Simulation summary

1. TiW2O8 in C2/m: rVV10 average electron effective mass 1.06 m0
2. ZrSn2S3Se3 in P3m1: HSE06+D3(BJ) average electron effective mass 0.53 m0
3. NaLiCa2AsP in Pm, periodic 2/2 multilayer: PBEsol (remark: doubtful) average electron effective mass 0.63 m0
4. Ba2SrCdS4 in Cmmm: mTASK average electron effective mass 0.40 m0
5. LiHfPtGa in F-43m: LAK average electron effective mass 1.50 m0
6. Mg2LaZnP3 in P63/mmc: WC average electron effective mass 0.42 m0
7. MgLi2SiTe4 in I-42m: mBJ average electron effective mass 0.47 m0
8. NaLiMgS2 in I-4m2: LDA average electron effective mass 0.30 m0